Q: What does ωB97M-V/C-PCM//B3LYP-D4 give for neutral In–O bond hydrolysis in InF₂(H₂O)–OIn(OH)₂(H₂O) (In₂O₃ cluster model) in water (hydrolysis in pure water, 3 additional explicit water molecules) (remark: this method missed its lab check; the metal has fewer neighbors than in many solids, so may react far more easily than its film; the metal may hold too few waters; ωB97M-V's barriers on metals are below measured ones; forms with a further bridge, which can be much lower, were left out)?
A: The ΔG‡(25 °C, largest rise from reactants or any earlier minimum) is 58.3 kJ/mol and the log10 of the Eyring rate constant per bond (s⁻¹) in pure water at 25 °C is 2.6.

Q: What does rev-vdW-DF2 give for Mo(NH₂)(PF₃)* on the Mo/N-terminated β-Mo₂N(001) surface (remark: some starts fell apart, so it may be short-lived)?
A: The shortest Mo–N bond length between adsorbate and surface is 2.06 Å, the shortest adsorbate-surface Mo-Mo bond length is 2.33 Å, the shortest P–Mo bond length between adsorbate and surface is 3.06 Å, the shortest F–Mo bond length between adsorbate and surface is 2.31 Å, the shortest N–Mo bond length between adsorbate and surface is 2.21 Å and the intra-adsorbate Mo–P bond length is 2.30 Å.

Task: estimate the r2SCAN result for an O atom (bonded to 1 In, 2 Ga and 1 Zn; 3.35 Å from the defect) at interstitial H (charge +1; as a hydroxyl; nearest metals Zn at 2.5 Å, In at 2.7 Å, In at 2.7 Å, In at 2.7 Å and Zn at 2.9 Å) in amorphous indium gallium zinc oxide with an atomic ratio of In:Ga:Zn = 2:1:3 (remark: such values missed their lab check; a learned potential made the glass; includes a lasting rearrangement of the glass).
Answer: ¹⁷O quadrupolar coupling constant C_Q 2.30 MHz and η_Q 0.63

Task: estimate the optB88-vdW//r²SCAN+rVV10 result for the reaction MoF6 → MoF5* + F* at a full inhibitor layer of acetic acid (bound by AcOH → C2H3O2* + ½ H2; 7.4 per nm²) on bare W(110) (1.48 nm² cell) (remark: not checked against measurements; the inhibitors move aside, over an unknown barrier).
Answer: energy change of reaction from isolated reactants to adsorbed products -0.31 eV

Q: What does rev-vdW-DF2 give for SiHOC(CF₃)(CHC(CF₃)(O)) adsorbed on the Ir(111) surface?
A: The shortest O–Ir bond length between adsorbate and surface is 2.00 Å, the shortest C–Ir bond length between adsorbate and surface is 2.13 Å, the shortest Si–Ir bond length between adsorbate and surface is 2.35 Å, the r_max(O–C), adsorbate-internal bonds is 1.42 Å, the max. C-C bond length (adsorbate) is 1.56 Å and the intra-adsorbate O–Si bond length is 1.68 Å.

Q: What does scalar-relativistic LDA give for the rubidium–lanthanum neutral-atom pair in isolation (lowest-energy electronic solution found, head-on encounter, energy as E_CM) (remark: not checked against measurements)?
A: The distance of closest approach at 1 eV is 2.414 Å, the distance of closest approach at 3 eV is 2.204 Å, the distance of closest approach at 10 eV is 1.906 Å, the distance of closest approach at 30 eV is 1.595 Å, the distance of closest approach at 100 eV is 1.257 Å and the distance of closest approach at 300 eV is 0.961 Å.

Q: What does r²SCAN+rVV10 give for tetrakis(dimethylamido)hafnium adsorbed on a full inhibitor layer of 1,2,4-triazole (bound by triazole + NH2* → C2H2N3* + NH3; 3.4 per nm²), less one molecule per cell, on amorphous Si₃N₄ surface with 4.3 NH₂ nm⁻² and 4.3 NH nm⁻² (cell footprint 1.16 nm²) (remark: one patch of a glass that a learned potential made; the slab has a lower form)?
A: The closest approach of the molecule's Hf to any inhibitor N atom is 2.46 Å, the height of the precursor Hf atom above the topmost heavy atom of the undisturbed layer is 0.6 Å and the total Bader charge of the adsorbed molecule is -0.03 e.

Task: estimate the r2SCAN result for an O atom (bonded to 2 Ga and 1 Zn at 1.82 to 2.05 Å) in amorphous indium gallium zinc oxide with an atomic ratio of In:Ga:Zn = 1:3:2 (quenched, defect-free, sample ID 1) (remark: such values missed their lab check; a learned potential made the glass).
Answer: ¹⁷O quadrupolar coupling constant C_Q 5.24 MHz and η_Q 0.59

Q: What does B3LYP-D4/C-PCM give for the aqueous oxidation of the Si-Si bond of SiH(SiH3)F-SiH3 (a cluster model of silicon) by HO2⁻ (3 further explicit waters, etchant at 1 mol/L, multistep oxidation) (remark: this method missed its lab check; rough, as its top isn't a saddle)?
A: The ΔG(lower → upper point) at T = 25 °C using the barrier-determining pair from ωB97M-V is 26.5 kJ/mol.

Task: estimate the harmonic transition-state theory on optB88-vdW//rev-vdW-DF2 result for the reaction SiN(C(CH3)(NCH(CH3)2))(CH(CH3)2)* → iPr-amd* + Si* on Co/Si-terminated CoSi(100) (iPr-amd: N,N'-diisopropylacetamidinate) (remark: the same calculation in rev-vdW-DF2 missed its lab check on barriers; no saddle, as the path falls straight to the products).
Answer: log10(k_f/s⁻¹) at 200 °C 11.0, log10(k_f/s⁻¹) at 300 °C 11.1, log10(k_f/s⁻¹) at 400 °C 11.3 and log10(k_rev/s⁻¹) at 300 °C, per site at unit coverages 6.5

Q: What does rev-vdW-DF2 give for the sublimation 1/2 Li2(hmds)2(C4H10O)2(s) → LiC10H28NOSi2(g) (C4H10O has SMILES CCOCC) (molecular solid, space group: P4̄n2, formula units per primitive cell: 2) (remark: this method missed its lab check on differences between like compounds; this functional's sublimation energies depend on the pseudopotentials)?
A: The energy of sublimation in the static-lattice approximation is 158.4 kJ/mol and the ΔH_subl at 298 K (est., static energy less 2RT) is 153.4 kJ/mol.

Q: What does transition-state theory on HSE06-D3(BJ)//r²SCAN+rVV10 give for the reaction O-H* + HfCp2Cl2 → O-Hf(C5H5)2Cl* + HCl (HfCp2Cl2 = dichlorobis(cyclopentadienyl)hafnium) at a full inhibitor layer of (dimethylamino)trimethylsilane (bound by SiMe3(NMe2) + H* → SiC3H9* + C2H7N; 2.8 per nm²), less one molecule per cell, on amorphous SiO₂ with 4.1 OH/nm² (lateral cell area 1.45 nm², under 10 Pa of gas) (remark: not checked against measurements; one patch of a glass that a learned potential made; the slab has a lower form; with estimated vibrations)?
A: The Arrhenius E_a of the reaction from the adsorbed state at 250 °C is 1.50 eV, the common logarithm of the forward reaction rate coefficient (per second, from the adsorbed state) at 250 °C is -2.7, the log10(k_rev/s⁻¹) at 250 °C is 12.1, the E_a for desorption of the gaseous product (Arrhenius, 250 °C) is 0.28 eV, the log10(k_des/s⁻¹) of the gaseous product at 250 °C is 12.9 and the decadic logarithm of the reaction probability per incident molecule at 250 °C is -12.4.

Q: What does RPBE//rev-vdW-DF2 give for breakdown of MoN(CO)₂ already adsorbed on molybdenum (110) into MoN(CO)* and CO*?
A: The intrinsic activation energy of the surface step, from the adsorbed reactant is 0.30 eV.

Q: What does HSE06 ΔSCF give for an O atom (bonded to 1 Si at 1.55 Å; 2.9 Å from the defect's centre; 3.7 Å into the amorphous SiO2 from the interface) at a Si dangling bond (backed by three O) with added O (charge -1; 3.0 Å into the amorphous SiO2 from the interface) in a stack of Si(001)–SiO₂ interface (remark: atoms' shifts narrowly missed their lab check; one small model of the interface; a bond of the stack has broken)?
A: The O 1s binding energy shift with respect to the same atom without the defect is -4.16 eV.

Task: estimate the ωB97M-V//ωB97X-D3(BJ) result for the reaction RhOF(g) + e⁻ → RhO(g) + F⁻(g) (remark: not checked against measurements).
Answer: thermochemical threshold at 0 K 0.79 eV

Task: estimate the r²SCAN+rVV10 result for indium-doped GaN, rocksalt phase, doping level 33.3% of cation sites (zero external stress, random alloy modelled by one Ga₃₂In₁₆N₄₈ SQS) (remark: not checked against measurements).
Answer: unit-cell dimension a 4.418 Å

Q: What does optB86b-vdW on r²SCAN geometries give for Ti impurity in molybdenum mononitride (Pnma) (chemical potentials bounded by the elemental phases or spontaneous vacancy formation, competing compounds not considered) (remark: not checked against measurements; the perfect host can distort, which makes this less sure; this route is in doubt)?
A: The equilibrium interstitial diffusion activation energy Q in the Mo-rich limit, measured from its lowest-energy site is 9.27 eV and the equilibrium interstitial diffusion activation energy Q in the N-rich limit, measured from its lowest-energy site is 10.34 eV.

Task: estimate the HSE06-D3(BJ)//r²SCAN+rVV10 result for the reaction Si (adatom) + Al (top layer) → Si (top layer) + Al (adatom) (incorporation of an adatom) on clean (112̄0) surface of AlN (cell cross-section 1.07 nm² parallel to the surface) (remark: not checked against measurements; includes a rearrangement of the surface).
Answer: incorporation energy ΔE (exothermic negative) -0.51 eV

Task: estimate the PBEsol on r²SCAN geometries result for the recoil ejection of H from the surface of HCl-modified H-Si(111) (originally one H on each top Si, 2.6 HCl/nm² added) (H coordinated to 1 Si of the surface, topmost atom 0.70 Å higher, H kicked straight out along the normal, lateral cell area 1.15 nm², 0 K) (remark: the same calculation in r2SCAN missed its lab check on differences between elements' cohesive energies).
Answer: neutral H removal energy at frozen geometry 3.62 eV

Task: estimate the HSE06 on r²SCAN+rVV10 geometries result for Y,Ta-codoped polar orthorhombic Hf₀.₅Zr₀.₅O₂ (Pca2₁) with 6.25% Y and 6.25% Ta on the cation sites (no applied stress, one quasirandom Hf₁₄Zr₁₄Y₂Ta₂O₆₄ supercell, lowest-energy route found for polarity inversion of 32 f.u., path unconstrained).
Answer: theoretical bandgap (at the transition state) 5.52 eV

Task: estimate the r²SCAN+rVV10 result for a 3-atom Ni cluster on monolayer h-BN (lowest heaped or upright form).
Answer: shortest Ni-Ni bond length in the cluster 2.23 Å, min. distance to a surface nitrogen atom 1.97 Å, overall charge state of the cluster from Bader charge analysis 0.22 e, Hirshfeld-partitioned net spin moment on the supported cluster 2.1 Bohr magnetons and E_adh (vs. isolated cluster at its as-adsorbed geometry, positive if bound) 1.92 eV

Q: What does r²SCAN-D4//ωB97X-D3(BJ) give for gaseous allyl (name: allyl radical) (remark: not checked against measurements)?
A: The vertical ionization energy is 8.28 eV, the vertical electron affinity (VEA) is 0.19 eV and the E(neutral) − E(anion) at the anion's equilibrium geometry is 0.32 eV.

Task: estimate the PBEsol on rescaled r²SCAN geometries result for chlorine hopping between interstitial positions in nickel monoaluminide (Pm3̄m) (remark: not checked against measurements; the small cell strains the interstitial, raising its energy; the small cell strains the saddle, raising its energy).
Answer: classical energy barrier to three-dimensional migration (no ZPE) 0.26 eV and ZPE-corrected 3D migration barrier (ZPE from r2SCAN) 0.25 eV

Q: What does r2SCAN give for an In atom (bonded to 5 O; to 6 O without the defect; 2.32 Å from the defect) at an O vacancy (charge 0; the missing O was bonded to 3 In and 1 Ga; nearest metals Ga at 1.8 Å, In at 2.0 Å, In at 2.3 Å, In at 2.6 Å and Ga at 3.6 Å) in InGaZnO₄ in the amorphous phase (remark: not checked against measurements; a learned potential made the glass; it may ionize in a larger cell; with the core hole its sign may differ)?
A: The In 1s binding energy shift without final-state effects, relative to the In average in the defect-free film is 0.29 eV and the initial-state chemical shift of the In 1s XPS binding energy from the same atom's defect-free value is 0.26 eV.